Calculations on orthorhombic Sr2ZnSbP (Cmc2_1) with r2SCAN+rVV10 yield a formation energy of -1.1 eV/atom. Calculations on orthorhombic samarium magnesium germanide (Sm3Mg4Ge4) (Immm) (spin polarisation off) with r²SCAN yield a formation energy of -0.6 eV/atom. Calculations on beta-CrAsO4 with r²SCAN yield a formation energy of -1.8 eV/atom. Measurements on CrAsO4 (phase not stated) find a formation enthalpy of -1062.1 kJ/mol (298.15 K). With r2SCAN+rVV10, we obtain for cubic Th3Sb2As2 (I2_13) a formation energy of -1.3 eV/atom. Calculations on CoAs2 (P21/c) with r²SCAN yield a formation energy of -0.3 eV/atom. As measured, it has a formation enthalpy of -92.1 kJ/mol, or -0.318 eV/atom. Calculations on tetragonal Al4SnSb2Te (I-42m) with HSE06+D3 yield a formation energy of -0.1 eV/atom. With r2SCAN+rVV10, we obtain for orthorhombic silver cadmium indium sulfide (AgCd2InS4) (Pmn2_1) a formation energy of -0.7 eV/atom. Calculations on La2ZrO5 (Pnma) with r²SCAN yield a formation energy of -3.7 eV/atom. With r²SCAN, we obtain for tetragonal NdTeF (P4/nmm) a formation energy of -2.9 eV/atom. With r2SCAN+rVV10, we obtain for tetragonal Ga2SbSe4 (P4/nnc) a formation energy of -0.6 eV/atom. With r2SCAN+U, we obtain for tetragonal zinc aluminum chromium oxide (ZnAlCrO4) (P4_122) a formation energy of -2.6 eV/atom. With r2SCAN+rVV10, we obtain for tetragonal thallium indium selenide (TlIn3Se4) (I422) a formation energy of -0.6 eV/atom. Calculations on tetragonal Sr-Hg-In compound SrHg2In2 (I4/mmm) with r²SCAN yield a formation energy of -0.4 eV/atom. Calculations on orthorhombic Ti-Ni-Zn compound TiNi4Zn3 (Pmma) with r²SCAN yield a formation energy of -0.3 eV/atom. Calculations on Sc2RhGa (Fm-3m) with r²SCAN yield a formation energy of -0.8 eV/atom. With r2SCAN+rVV10, we obtain for orthorhombic gallium bromide (GaBr) (Cmcm) a formation energy of -0.5 eV/atom.